Simulation summary

formula & symmetry & system & theory & remark & result \\
\hline
TiVO4 & I-4m2 & - & LDA & - & DOS within ~0.2 eV of EF 0.507 states/eV per atom; spin polarisation near the Fermi level 81.83 %; maximum atom-resolved spin moment 0.601 μ_B \\
PbGeO2 & P4/nmm & - & vdW-DF-cx & - & minimum optical phonon frequency ω_min at the Γ point (imaginary modes negative) 35.82 1/cm \\
ThGeSe & I4/mmm & under uniaxial strain of +2.4% in the [100] direction & r2SCAN & doubtful & DOS within ~0.2 eV of EF 0.143 states/eV per atom \\
CoMo3 & P4/mmm & - & EAM (force field) & without LO-TO splitting & highest-frequency Γ mode without LO–TO splitting 279 1/cm \\